1. (101)-oriented alpha-cristobalite SiO2 with 4.9 Q3 Si-OH surface sites per nm², band of the Si-O stretch of OH bonded to Si (mixed with the bend of OH bonded to Si; motion of the slab's own bonds; the lower in wavenumber of 2 such; one mode per cell) at the reacting site before the step Zr-O-H* + HfCl4 → Zr-O-HfCl3* + HCl (earlier: ZrCl4 binds at O-H and loses Cl as HCl, then H2O replaces the grafted group's Cl with OH, releasing HCl (three times)), slab model with a cell area of 1.6 nm²: rev-vdW-DF2 average length of the bonds undergoing the stretching vibration 1.641 angstrom